First-principles data

PBE+U predicts that EuZnAs (P213) has a maximum local spin moment of 6.790 Bohr magnetons.